Computed values

Task: estimate the r²SCAN+rVV10 result for RbHoSe₂(0001) deposited on MoSe₂(0001).
Answer: work of separation per unit area 0.230 J/m^2, shortest film–substrate distance 3.45 Å and potential step due to the interface dipole -2.07 eV

Task: estimate the r²SCAN+rVV10 result for Al(100) deposited on Mg₂GeO₄(110) (remark: this method failed a lab check: work of separation).
Answer: work of separation per unit area 2.05 J/m^2

Task: estimate the r²SCAN+rVV10 result for Hf(0001) deposited on tetragonal ZrO₂(101) (remark: this method failed a lab check: work of separation).
Answer: work of separation per unit area 2.36 J/m^2

Task: estimate the r²SCAN+rVV10 result for LaSeF(10-12) deposited on Si₃Ge(210) [diamond structure (310)].
Answer: work of separation per unit area 1.00 J/m^2, shortest film–substrate distance 1.70 Å and potential step due to the interface dipole -1.53 eV